DFT results

| Formula | Space group | Case | Theory | Ionization potential (IP) [eV] |
|---|---|---|---|---|
| thortveitite-type O7V2Zn2(110) slab | - | d_slab = 15.1 Å | DFT-r2SCAN | 7.7 |
| ordered Si0.5Ge0.5(100) slab | Pmma | H-capped slab of thickness 9.9 Å | optB86b-vdW | 4.7 |
| ordered InP0.5As0.5(11-20) slab | P3m1 | d_slab = 4.2 Å | BLYP | 5.1 |
| CaGa2Sb2(11-20) slab | R-3m | d_slab = 8.7 Å | DFT (LDA) | 4.1 |
| AsCaTe3 | R-3 | 2D form, N = 2 layers | DFT (LDA) | 5.8 |
| CoIrSi2(100) slab | P21 | d_slab = 4.6 Å | DFT-PBEsol | 4.8 |
| AlInN3Sc(11-20) slab | P3m1 | d_slab = 6.2 Å | DFT-PBEsol | 4.5 |
| ordered Mg0.2Cd0.2Zn0.6Se(100) slab | Imm2 | d_slab = 8.2 Å | BLYP | 5.4 |